We ran r2SCAN molecular dynamics on the recoil ejection of SiCl from the surface of initially bare Si(100), with buckled dimers (p(2×2)), then modified (added Cl: 1.7 per nm²) (kick along the outward normal to the group SiCl as a whole, which has 3 Si-Si bonds to the surface and whose Si lies 1.93 Å below the highest atom, 1.18 nm² cell at 0 K, one trajectory after a recoil of 9.227 eV) and found that its E_kin,⊥(SiCl) at t = 9.84 fs is 8.28 eV, its E_kin,⊥(SiCl) at t = 20.49 fs is 6.23 eV, its E_kin,⊥(SiCl) at t = 34.32 fs is 3.99 eV, its E_kin,⊥(SiCl) at t = 50.8 fs is 2.78 eV, its E_kin,⊥(SiCl) at t = 68.78 fs is 1.90 eV and its E_kin,⊥(SiCl) at t = 90.39 fs is 1.17 eV.